Computed values

## 3R-MoSSe in R3m
PET-OMat-S+D3(BJ) (machine-learned potential) results
bulk modulus B0: 60 GPa

## BeBr2 in Ibam
PBE+D3(BJ) results
bulk modulus B0: 11 GPa

## InGaSb2 in P-4m2, (3+3) SL
PET-OMat-S (machine-learned potential) results
bulk modulus B0: 39 GPa

## BaLaAl4 in P6/mmm
PET-OMAD-S (machine-learned potential) results
bulk modulus B0: 40 GPa